## *N2H4 → *NH2NH + *H on CO*-precovered Rh(111), 9.9 CO* nm⁻², 1.01 nm² of surface per periodic cell
rev-vdW-DF2 results
remark: this method missed its lab check on clean surfaces' barriers; any barrier to entering the layer is left out
E_a,app (from the gas-phase reactant): -0.65 eV

## reaction Ru(CH2CHCHCH2)(PhEt)* → Ru(CH2CHCHCH2)* + PhEt* on Ru(0001) precovered with 5.0 O per nm², 1.59 nm² cell, PhEt: ethylbenzene
optB88-vdW//rev-vdW-DF2 results
remark: the same calculation in rev-vdW-DF2 missed its lab check on clean surfaces' barriers
E_a,app (from the gas-phase reactant): -2.40 eV
TS energy shift, covered minus clean surface, gas-referenced: 0.74 eV

## *CH3CH2OH → *CH3CHOH + *H on CH2CHCH2*-precovered Mo(110), 2.7 CH2CHCH2* nm⁻², 1.12 nm² of surface per periodic cell
r²SCAN+rVV10//rev-vdW-DF2 results
remark: the same calculation in rev-vdW-DF2 missed its lab check on clean surfaces' barriers; any barrier to entering the layer is left out
E_a,app (from the gas-phase reactant): -0.10 eV